| Formula | Space group | System | Theory | Remark | Result |
|---|---|---|---|---|---|
| Sb4As3Br3 | C2/m | two-dimensional (2D) nanosheet, 2 layers | r2SCAN+D3(BJ) | doubtful: the gap is so narrow that the bands may be crossed or inverted | theoretical smallest direct gap 0.186 eV |
| BiSbTe3 | - | In substituting for Bi in a sheet, 1 in 4 | DFT (r2SCAN) | doubtful | electron affinity 4.59 eV |
| Sn4S5Se2Te | Cm | - | DFT (PBE) | - | lattice constant a 13.10 Å; lattice constant b 7.680 Å; lattice constant c 7.642 Å; density 4.786 g/cm³; mean distance to the nearest neighbour 2.657 Å; β of the conventional cell 123.8 ° |
| wurtzite CdSe(10-10) | - | 14.9 Å film | PET-OMAD-S (machine-learned potential) | - | surface energy 0.30 J/m2 |